{"formula": "interstitial hydrogen in amorphous indium gallium zinc oxide (In:Ga:Zn = 1:2:1)", "case": "independent structural model 2 with 171 atoms", "xc": "r2SCAN + transition-state theory", "remark": "a learned potential made the glass; not checked against measurements", "hydrogen/deuterium diffusion coefficient ratio, D_H/D_D, at 100 °C": 1.4, "hydrogen/deuterium diffusion coefficient ratio, D_H/D_D, at 200 °C": 1.5, "hydrogen/deuterium diffusion coefficient ratio, D_H/D_D, at 300 °C": 1.6, "hydrogen/deuterium diffusion coefficient ratio, D_H/D_D, at 400 °C": 1.5}
{"formula": "H interstitial in amorphous Ga₂O₃", "case": "independent structural model 1 with 180 atoms", "xc": "r2SCAN + transition-state theory", "remark": "a learned potential made the glass; not checked against measurements", "hydrogen/deuterium diffusion coefficient ratio, D_H/D_D, at 100 °C": 1.1, "hydrogen/deuterium diffusion coefficient ratio, D_H/D_D, at 200 °C": 1.1, "hydrogen/deuterium diffusion coefficient ratio, D_H/D_D, at 300 °C": 1.1, "hydrogen/deuterium diffusion coefficient ratio, D_H/D_D, at 400 °C": 1.1}